Calculated properties

CoFeGe4 (P4/nbm, no. 125) was studied in r2SCAN with spin-orbit coupling, self-consistent, where its magnetic anisotropy constant K (r²SCAN, self-consistent) equals 0.82 MJ/m³ and its MAE per magnetic atom (r2SCAN, self-consistent) equals 0.435 meV. Mn2Sb2TaTe4V3 (P-3m1, no. 164) was studied in r2SCAN with spin-orbit coupling, self-consistent, where its magnetic anisotropy constant K (r²SCAN, self-consistent) equals -1.91 MJ/m³ and its MAE per magnetic atom (r2SCAN, self-consistent) equals -0.651 meV. Within r2SCAN with spin-orbit coupling, self-consistent, BiFe3 (P63/mmc, no. 194) is found to have a magnetic anisotropy constant K (r²SCAN, self-consistent) of 1.41 MJ/m³ and a MAE per magnetic atom (r2SCAN, self-consistent) of 0.186 meV. Within r2SCAN with spin-orbit coupling, self-consistent, Bi2Mn (P-3m1, no. 164) is found to have a magnetic anisotropy constant K (r²SCAN, self-consistent) of -2.65 MJ/m³ and a MAE per magnetic atom (r2SCAN, self-consistent) of -1.321 meV. Within r2SCAN with spin-orbit coupling, self-consistent, Co3FeIrTh (P-6m2, no. 187) is found to have a magnetic anisotropy constant K (r²SCAN, self-consistent) of 8.18 MJ/m³ and a MAE per magnetic atom (r2SCAN, self-consistent) of 1.180 meV. Within r2SCAN with spin-orbit coupling, self-consistent, CoFe2IrScY (Cm, no. 8) is found to have a magnetic anisotropy constant K (r²SCAN, self-consistent) of 2.83 MJ/m³ and a MAE per magnetic atom (r2SCAN, self-consistent) of 0.563 meV. CoFePd2Pt2 (Amm2, no. 38) was studied in r2SCAN with spin-orbit coupling, self-consistent, where its magnetic anisotropy constant K (r²SCAN, self-consistent) equals 2.21 MJ/m³ and its MAE per magnetic atom (r2SCAN, self-consistent) equals 0.583 meV. Within r2SCAN with spin-orbit coupling, self-consistent, Ir3Mn5 (Cmmm, no. 65) is found to have a magnetic anisotropy constant K (r²SCAN, self-consistent) of 4.10 MJ/m³ and a MAE per magnetic atom (r2SCAN, self-consistent) of 0.565 meV. Within r2SCAN with spin-orbit coupling, self-consistent, D019 Fe3Sn (P63/mmc, no. 194) is found to have a magnetic anisotropy constant K (r²SCAN, self-consistent) of 1.27 MJ/m³ and a MAE per magnetic atom (r2SCAN, self-consistent) of 0.149 meV. WFe2CoP2 (Pmn21) was studied in r2SCAN with spin-orbit coupling, self-consistent, where its magnetic anisotropy constant K (r²SCAN, self-consistent) equals 2.62 MJ/m³ and its MAE per magnetic atom (r2SCAN, self-consistent) equals 0.382 meV. Al3FeTa2 (P63/mmc, no. 194) was studied in r2SCAN with spin-orbit coupling, self-consistent, where its magnetic anisotropy constant K (r²SCAN, self-consistent) equals -2.32 MJ/m³ and its MAE per magnetic atom (r2SCAN, self-consistent) equals -1.285 meV. Within r2SCAN with spin-orbit coupling, self-consistent, magnetoplumbite-type Fe12O19Sr is found to have a magnetic anisotropy constant K (r²SCAN, self-consistent) of 0.39 MJ/m³ and a MAE per magnetic atom (r2SCAN, self-consistent) of 0.071 meV. Mn7Ir4Ga (I-4m2) was studied in r2SCAN with spin-orbit coupling, self-consistent, where its magnetic anisotropy constant K (r²SCAN, self-consistent) equals 5.56 MJ/m³ and its MAE per magnetic atom (r2SCAN, self-consistent) equals 0.827 meV. Within r2SCAN with spin-orbit coupling, self-consistent, Mn2GaBi (P4/nmm) is found to have a magnetic anisotropy constant K (r²SCAN, self-consistent) of 26.54 MJ/m³ and a MAE per magnetic atom (r2SCAN, self-consistent) of 6.748 meV. Fe4Os (I4/mmm, no. 139) was studied in r2SCAN with spin-orbit coupling, self-consistent, where its magnetic anisotropy constant K (r²SCAN, self-consistent) equals -8.92 MJ/m³ and its MAE per magnetic atom (r2SCAN, self-consistent) equals -0.851 meV. Within r2SCAN with spin-orbit coupling, self-consistent, La3Mn2N4P (P4/mmm, no. 123) is found to have a magnetic anisotropy constant K (r²SCAN, self-consistent) of 0.68 MJ/m³ and a MAE per magnetic atom (r2SCAN, self-consistent) of 0.333 meV. Within r2SCAN with spin-orbit coupling, self-consistent, GaIr2Mn7Os2 (I-4m2, no. 119) is found to have a magnetic anisotropy constant K (r²SCAN, self-consistent) of 0.75 MJ/m³ and a MAE per magnetic atom (r2SCAN, self-consistent) of 0.106 meV. La3Mn2N6 (I4/mmm) was studied in r2SCAN with spin-orbit coupling, self-consistent, where its magnetic anisotropy constant K (r²SCAN, self-consistent) equals 0.45 MJ/m³ and its MAE per magnetic atom (r2SCAN, self-consistent) equals 0.210 meV. Mn3Fe6Ir3Ga4 (Cm) was studied in r2SCAN with spin-orbit coupling, self-consistent, where its magnetic anisotropy constant K (r²SCAN, self-consistent) equals 0.75 MJ/m³ and its MAE per magnetic atom (r2SCAN, self-consistent) equals 0.109 meV. Within r2SCAN with spin-orbit coupling, self-consistent, CoCr4Te8 (P-3m1, no. 164) is found to have a magnetic anisotropy constant K (r²SCAN, self-consistent) of 0.41 MJ/m³ and a MAE per magnetic atom (r2SCAN, self-consistent) of 0.170 meV. Al3FeHf2 (P63/mmc, no. 194) was studied in r2SCAN with spin-orbit coupling, self-consistent, where its magnetic anisotropy constant K (r²SCAN, self-consistent) equals -3.99 MJ/m³ and its MAE per magnetic atom (r2SCAN, self-consistent) equals -2.446 meV. CFe6 (C2/m, no. 12) was studied in r2SCAN with spin-orbit coupling, self-consistent, where its magnetic anisotropy constant K (r²SCAN, self-consistent) equals 0.11 MJ/m³ and its MAE per magnetic atom (r2SCAN, self-consistent) equals 0.009 meV. TaMnFe3Ge (P63mc) was studied in r2SCAN with spin-orbit coupling, self-consistent, where its magnetic anisotropy constant K (r²SCAN, self-consistent) equals -1.20 MJ/m³ and its MAE per magnetic atom (r2SCAN, self-consistent) equals -0.146 meV. Within r2SCAN with spin-orbit coupling, self-consistent, TaMnAl (Cmcm) is found to have a magnetic anisotropy constant K (r²SCAN, self-consistent) of 2.44 MJ/m³ and a MAE per magnetic atom (r2SCAN, self-consistent) of 0.682 meV.